Calculated properties

trigonal Ge2PbS3 [P-3m1] | DFT (PBEsol) | theoretical bandgap: 0.00 eV
MnP-type iridium monosilicide, +4.5% [010] uniaxial strain | OFR2 | theoretical bandgap: 0.00 eV